Computed values

| Compound | System | Functional | Remark | Result |
|---|---|---|---|---|
| clean (0001) surface of ruthenium | one impact of a neutral 5 eV Cl atom, incident along the normal, on a line that passes 0.77 Å from Ru at the top and 1.30 Å from Ru 2.0 Å below the top, slab at 0 K, depths below the host's highest atom, negative above it | r2SCAN molecular dynamics | one trajectory, not a mean | projectile–nearest-atom separation at 61 fs 2.35 Å; projectile–nearest-atom separation at 73.5 fs 2.69 Å; projectile–nearest-atom separation at 131.1 fs 3.09 Å; projectile–nearest-atom separation at 190.3 fs 2.69 Å; projectile–nearest-atom separation at 238.2 fs 2.16 Å; projectile–nearest-atom separation at 369 fs 2.10 Å |
| ferroelectric orthorhombic hafnium oxide | Al substitutional on Hf adjacent to a N substitutional on O (Al$_{Hf}$–N$_{O}$), charge -1, spin 1/2, on the O site with 3 Hf at a mean 2.10 Å, about C1 symmetry, nucleus: Al with 5 O at 1.92 to 2.09 Å and 1 N at 1.97 Å, part of the defect, 1.97 Å from the atom with the most spin | r2SCAN on HSE06 geometries | the electron may be partly the host's own; the isotropic part lacks core polarization | isotropic hyperfine parameter a for ²⁷Al -38.6 MHz; ²⁷Al anisotropic hyperfine constant b (A∥ = a + 2b) 0.76 MHz |